First-principles data

r2SCAN run on Tl6MgCs6Ge6 in R-3, #148 finished: magnetic moment = 0.00 μB per atom
HSE06+D3 run on Li2Mg2S3 in P63/mmc finished: volume = 15.5 Å³ per atom
HSE06 run on LuHfVB6 in Pbam finished: volume = 9.6 Å³ per atom
r2SCAN run on MgBaO2 (01-11) in P3_121, #152 finished: surface energy = 1.08 J/m²
r2SCAN run on SnPr2Sb4 in Immm, #71 finished: volume = 31.2 Å³ per atom
r2SCAN run on PdZr2Hf in Cmcm, #63 finished: density = 9.28 g/cm³, energy above competing phases = 40 meV/atom, cohesive energy = 5.80 eV/atom, states at Fermi level = 0.89 per eV per atom
r2SCAN run on Nb4C3N in R-3m finished: magnetic moment = 0.00 μB per atom
r2SCAN run on Be2Hf in P6_3/mmc, #194 finished: density = 8.33 g/cm³, cohesive energy = 4.86 eV/atom, states at Fermi level = 0.216 per eV per atom; vs expt.: Be2Hf (P6/mmm): density = 8.322 g/cm³ (X-ray density)